At the r2SCAN+D3(BJ) level, 1T-VS2 (#164) (+2.4% [11-20] uniaxial strain, lateral dimensions fixed) shows a density of states within about 0.2 eV of the Fermi energy of 0.331 states/eV per atom, a Fermi velocity averaged over the Fermi surface of 1.371 10⁵ m/s, a spin polarization near the Fermi level of 89.54 %, a highest spin magnetic moment among all atomic sites of 1.132 μ_B, a total energy per atom referenced to zero strain of 4.264 meV/atom and a uniaxial stress (tension positive) of 3.164 GPa.
According to DFT-LDA, rhombohedral B5P3AsSb (#160) has a calculated bandgap energy of 0.3 eV.
At the HSE06 hybrid DFT level, Ca2CuGa (Fm-3m) shows a ΔEf of -0.2 eV/atom.
At the DFT (PBEsol) level, SrCaB4C4 (I422) shows an electron effective mass m* of 0.67 m_e.
According to SevenNet-l3i5 (machine-learned potential), tetragonal Ir2TaV5 (#115) has a ΔEf of -0.5 eV/atom.
According to r2SCAN meta-GGA, orthorhombic Lu2KF7 (#65) has a highest phonon frequency at q = 0 for the cell used in the calculation of 535.6 cm⁻¹.
At the DFT (PBEsol) level, hexagonal ZnBaBO3F (#174) ((11-20) in-plane biaxial strain of +3%, no out-of-plane cell relaxation) shows an ε(0) of 16.
At the HSEsol level, trigonal AgLaSeS (#156) shows a calculated bandgap energy of 2.7 eV.
At the N12 level, monoclinic Co2LuCaGe2 (#12) shows a mean atomic volume of 17 A^3/atom.
At the HSE12 level, tetragonal GaAuTiSc (#99) (remark: without LO-TO splitting) shows a maximum zone-center phonon frequency (no LO-TO splitting) of 228 cm⁻¹.
According to DFT-LDA, monoclinic PdP2 (#15) (remark: doubtful: it includes the strain energy of another functional's geometry) has a ΔEf of -0.5 eV/atom.
According to HSE06 hybrid DFT, orthorhombic Sn2PtCdO6 (#65) (ε_[001] = +0.75%, uniaxial) has a total energy per atom referenced to zero strain of 0.539 meV/atom and a uniaxial stress (tension positive) of 1.883 GPa.
According to HSE06+D3, orthorhombic Bi2S2BrI (#25) has a lowest zone-center optical phonon frequency (negative if imaginary) of -35.99 cm⁻¹.
At the LMBJ level, orthorhombic MnTe (#36) (ε_[100] = +2.4%, uniaxial) shows a magnetization M of 0.0 μB/atom.
According to HSE06 hybrid DFT, monoclinic V4Ta2N3 (#12) has a mean atomic volume of 11 A^3/atom.
At the r2SCAN meta-GGA level, tetragonal MoWZrTa (#99) shows a ΔEf of 0.0 eV/atom.